Calculated properties

Crystal & Functional & Remark & Result \\
\hline
CH3C(CH2)CHC(CH3)CH2O(a) → CH3C(CH)CHC(CH3)CH2O(a) + H(a) on the Ru(0001) facet & harmonic transition-state theory on r2SCAN+rVV10//rev-vdW-DF2 & the same calculation in rev-vdW-DF2 missed its lab check on barriers & log10(k1/s⁻¹), forward step, T = 200 °C 10.1; log10(k1/s⁻¹), forward step, T = 300 °C 10.7; log10(k1/s⁻¹), forward step, T = 400 °C 11.2; lg(k_rev/s⁻¹) at 300 °C, site-normalised, unit coverages 4.7 \\
reaction CH3C(CH)N* + O* → CH3C(C)N* + OH* on the Mo(321) surface & harmonic transition-state theory on rev-vdW-DF2 & this method missed its lab check on barriers & log10 of the forward rate coefficient in s⁻¹ per surface site at 200 °C, for unit coverages of the reactants -0.2; log10 of the forward rate coefficient in s⁻¹ per surface site at 300 °C, for unit coverages of the reactants 2.0; log10 of the forward rate coefficient in s⁻¹ per surface site at 400 °C, for unit coverages of the reactants 3.6; lg(k_rev/s⁻¹) at 300 °C, site-normalised, unit coverages 6.2 \\